{"compound": "DyO(NO3)", "space_group": "Aem2", "method": "HSE06", "remark": "4f levels left out", "computed minimum direct energy gap [eV]": 4.72}
{"compound": "Rb3Al11O18", "space_group": "No. 164", "method": "HSE06", "computed minimum direct energy gap [eV]": 5.21}